Calculated properties

orthorhombic Cu2SiO3 (Pmmn, No. 59) / r2SCAN+U+rVV10 / V/N 10.4 Å3/atom
tetragonal Ca3Pr5Zn4 (P4/mmm, No. 123) / r2SCAN meta-GGA (remark: 4f moments left out) / net magnetic moment μ 0.00 μB per atom
monoclinic Li8(NO3)6(O2) (P2_1/c, No. 14) / HSE06 hybrid DFT / theoretical smallest direct band-gap energy Eg,dir 1.55 eV
monoclinic Sc27Os9C34 (Cm, No. 8) / r2SCAN+rVV10, from the Fermi surface / mean plasma frequency 2.04 eV